DFT results

Within r2SCAN+rVV10 shifted to the HSE06 gap, C8H8Cd2N16 (space group P21/c) is found to have a refractive index n (λ → ∞) of 1.86, a high-frequency relative permittivity of 3.47, a n at 589 nm of 1.99, an optical anisotropy Δn in the long-wavelength limit of 0.371, a refractive-index anisotropy at 589 nm of 0.590 and a reciprocal dispersive power of 5.4.
Within r2SCAN+U+rVV10 shifted to the HSE06 gap, KLiCrCl6 (space group C2, No. 5) is found to have a refractive index n (λ → ∞) of 2.29, a high-frequency relative permittivity of 5.27, a n at 589 nm of 1.57, an optical anisotropy Δn in the long-wavelength limit of 0.527, a refractive-index anisotropy at 589 nm of 1.260 and an absorption threshold for vertical transitions at α = 1 μm⁻¹ of 1.34 eV.
Within r2SCAN+U shifted to the HSE06 gap, MgTi3V5O16 (space group P1, No. 1) is found to have a refractive index n (λ → ∞) of 2.60, a high-frequency relative permittivity of 6.76, a n at 589 nm of 1.81, an optical anisotropy Δn in the long-wavelength limit of 0.273, a refractive-index anisotropy at 589 nm of 0.384 and an absorption threshold for vertical transitions at α = 1 μm⁻¹ of 1.29 eV.
Li4CrMoO6 (space group C2, No. 5) was studied in r2SCAN+U shifted to the HSE06 gap, where its refractive index n (λ → ∞) equals 2.16, its high-frequency relative permittivity equals 4.67, its n at 589 nm equals 2.38, its optical anisotropy Δn in the long-wavelength limit equals 0.204, its refractive-index anisotropy at 589 nm equals 0.366 and its absorption threshold for vertical transitions at α = 1 μm⁻¹ equals 2.10 eV.
Within r2SCAN+rVV10 shifted to the HSE06 gap, Rb5US5 (space group C2/m, No. 12) is found to have a refractive index n (λ → ∞) of 1.98, a high-frequency relative permittivity of 3.90, a n at 589 nm of 2.10, an optical anisotropy Δn in the long-wavelength limit of 0.014, a refractive-index anisotropy at 589 nm of 0.070 and an absorption threshold for vertical transitions at α = 1 μm⁻¹ of 2.85 eV.
C18H14ClP (space group P-1, No. 2) was studied in r2SCAN+rVV10 shifted to the HSE06 gap, where its refractive index n (λ → ∞) equals 1.85, its high-frequency relative permittivity equals 3.42, its n at 589 nm equals 1.91, its optical anisotropy Δn in the long-wavelength limit equals 0.142, its refractive-index anisotropy at 589 nm equals 0.162 and its reciprocal dispersive power equals 19.
Within r2SCAN shifted to the HSE06 gap, Bi4PdO7 (space group C2/m) is found to have a refractive index n (λ → ∞) of 2.61, a high-frequency relative permittivity of 6.82, a n at 589 nm of 2.80, an optical anisotropy Δn in the long-wavelength limit of 0.247, a refractive-index anisotropy at 589 nm of 0.384 and an absorption threshold for vertical transitions at α = 1 μm⁻¹ of 2.56 eV.
Within r2SCAN+rVV10 shifted to the HSE06 gap, C14H13BrN2OS (space group P-1, No. 2) is found to have a refractive index n (λ → ∞) of 1.83, a high-frequency relative permittivity of 3.35, a n at 589 nm of 1.91, an optical anisotropy Δn in the long-wavelength limit of 0.272, a refractive-index anisotropy at 589 nm of 0.359 and a reciprocal dispersive power of 13.
CsKPdBr4 (space group Pmmm, No. 47) was studied in r2SCAN+rVV10 shifted to the HSE06 gap, where its refractive index n (λ → ∞) equals 1.80, its high-frequency relative permittivity equals 3.23, its n at 589 nm equals 1.86, its optical anisotropy Δn in the long-wavelength limit equals 0.250, its refractive-index anisotropy at 589 nm equals 0.313 and its absorption threshold for vertical transitions at α = 1 μm⁻¹ equals 3.56 eV.
Within r2SCAN+rVV10 shifted to the HSE06 gap, C8H12O4 (space group P-1, No. 2) is found to have a refractive index n (λ → ∞) of 1.62, a high-frequency relative permittivity of 2.63, a n at 589 nm of 1.64, an optical anisotropy Δn in the long-wavelength limit of 0.160, a refractive-index anisotropy at 589 nm of 0.168 and a reciprocal dispersive power of 60.
Within r2SCAN shifted to the HSE06 gap+SOC, Rb3Pb2Br2Cl5 (space group I4/mmm, No. 139) is found to have a refractive index n (λ → ∞) of 1.90, a high-frequency relative permittivity of 3.61, a n at 589 nm of 2.08, an optical anisotropy Δn in the long-wavelength limit of 0.009, a refractive-index anisotropy at 589 nm of 0.057 and an absorption threshold for vertical transitions at α = 1 μm⁻¹ of 2.02 eV.
K2LaPuO6 (space group Fm-3m, No. 225) was studied in r2SCAN shifted to the HSE06 gap, where its refractive index n (λ → ∞) equals 2.09, its high-frequency relative permittivity equals 4.35, its n at 589 nm equals 2.19, its reciprocal dispersive power equals 13, its absorption threshold for vertical transitions at α = 1 μm⁻¹ equals 3.44 eV and its calculated onset energy in excess of the band gap Eg equals 0.10 eV.